intermetallic CaIrSn (10-10) surface [P-62m, No. 189], 12.4 Å film by HSE → E_vac − EF 2.96 eV
CaSc2Zn9 [C2/m], (100) surface, 8.5 Å film by r²SCAN → E_vac − EF 3.92 eV
intermetallic Fe5Pt4Pd [P4/mmm, No. 123] by HSE → calculated VBM–CBM gap 0.00 eV
strontium magnesium iridium antimonide (Sr2MgIr3Sb4) [C222, No. 21], palladium replacing iridium (4-fold site), 1 in 9 by HSE12s → DOS near EF (about ±0.4 eV) 0.344 states/eV per atom
Sr2TeH2 (100) surface [I4/mmm, No. 139], 10.3 Å film by PET-OMAD-S+D3(BJ) (machine-learned potential) → surface energy σ 1.21 J/m²
intermetallic Ti2Ag3 (100) surface [P4/nmm, No. 129], 10.0 Å film by r²SCAN → surface energy σ 1.64 J/m²
CuBS2 [I-42d], Ni substituting for B, 1 in 10 by DFT-LDA (remark: doubtful: the moment doesn't fit the electron count, so bands are partly filled on this k-mesh) → total spin magnetic moment of the cell 2.52 μ_B, largest on-site spin moment 1.002 μ_B
SrY2Al9 [R-3m], neutral Y interstitial, 48-atom cell by r²SCAN → largest displacement magnitude among host-lattice atoms 1.307 angstrom
rhombohedral double perovskite Ba2BiTaO6, cobalt replacing bismuth, 1 in 4 by GGA-PBEsol (remark: doubtful) → substitutional energy 1.88 eV
Rb2PdF3Cl [Amm2] by HISS → calculated VBM–CBM gap 4.79 eV
intermetallic Zr5Mo (101) surface [P4/mmm, No. 123], 9.5 Å film by r²SCAN → surface energy σ 1.89 J/m²
Sc6SiSe3S2 [C2/m, No. 12] by HSEsol → calculated VBM–CBM gap 0.00 eV
potassium lithium zinc telluride (KLiZnTe2) [I-4m2, No. 119], (100) face, 4.3 Å film by HSEsol → EA 2.40 eV
intermetallic FeCo8 (100) surface [I4/mmm, No. 139], 14.8 Å film by r²SCAN (remark: doubtful: it includes the strain energy of another functional's geometry) → surface energy σ 2.78 J/m²
Sr2Pt4CuAl3 [P-4m2] by WC → DOS near EF (about ±0.4 eV) 0.435 states/eV per atom
intermetallic Mg6LaSc [P4/mmm, No. 123] by GGA-PBEsol → DOS near EF (about ±0.4 eV) 0.561 states/eV per atom
hafnium telluride (Hf5Te4) [I4/m, No. 87], (101) face, 10.5 Å film by HSE → DOS near EF (about ±0.2 eV) 0.429 states/eV per atom
BaGaSbF (100) surface [P4/nmm, No. 129], 4.8 Å film by GGA-PBEsol → E_vac − EF 3.65 eV
intermetallic V7Rh [Im-3m, No. 229], copper replacing rhodium, 1 in 4 by r²SCAN+rVV10+SOC → DOS near EF (about ±0.4 eV) 1.224 states/eV per atom
Hf5TiRh8In2 [P2/m] by r²SCAN → crystallographic density Dx 12.28 g/cm^3, average nearest-neighbor distance 2.673 angstrom, lattice constant a 7.880 angstrom, unit cell dimension b 4.540 angstrom, cell length c 7.994 angstrom, lattice angle β of the conventional cell 109.5 degrees
intermetallic Y6GaSn2 [P-62m, No. 189] by HSE → DOS near EF (about ±0.4 eV) 0.969 states/eV per atom
Al3PAsSb [P1, No. 1], neutral phosphorus vacancy (site 1 of 2), 48-atom cell by GGA-PBEsol → calculated energy of the lowest unoccupied state relative to the highest occupied state 0.000 eV
YO2 [C2/m], (010) surface, 9.3 Å film by SevenNet-0 (machine-learned potential) → surface energy σ 1.13 J/m²
intermetallic YRh2Bi2 (010) surface [Pmmn, No. 59], 4.7 Å film by r²SCAN (remark: doubtful) → DOS near EF (about ±0.2 eV) 0.586 states/eV per atom
rhombohedral AlF3 by DD-RSH-CAM → calculated largest energy gap near the Fermi level 15.30 eV, calculated energy of the lowest unoccupied state relative to the highest occupied state 15.30 eV; vs expt.: band gap 11.0 eV (approximate value)
intermetallic Sr4RhPt [C2/c, No. 15] by SevenNet-l3i5 (machine-learned potential) → minimum optical phonon frequency ω_min at the Γ point (imaginary modes negative) 41.57 cm^-1
monoclinic InVO4 [C2/m], Ti substituting for In (site 2 of 2), 1 in 4 by PBEsol+SOC → total spin magnetic moment of the cell 0.998 μ_B, largest on-site spin moment 0.712 μ_B, magnitude of the largest atomic orbital magnetic moment 0.035 μ_B
yttrium niobium nitride (YNbN2) [Pnma, No. 62], (100) face, 14.0 Å film by vdW-DF3-opt2 → E_vac − EF 4.05 eV
TaNbW2C3 [R3m], neutral W-on-Nb antisite, 28-atom cell by r²SCAN → DOS near EF (about ±0.4 eV) 0.441 states/eV per atom
ordered In0.75Al0.25P [R-3m, No. 166], neutral phosphorus vacancy (next to 3 Al and 3 In), 32-atom cell, from the pure elements by HSE (remark: doubtful: it includes the strain energy of another functional's geometry) → ΔEf -0.24 eV
yttrium rhodium gallium silicide (Y3RhGa3Si2) [P-62m, No. 189], (10-10) face, 17.7 Å film by GGA-PBEsol → E_vac − EF 3.20 eV
intermetallic Rh3CuZn2, thin (010)-oriented layer, about 13 Å thick ({110} on the underlying cubic axes), with Au for the outermost Cu by HSEsol → calculated VBM–CBM gap 0.00 eV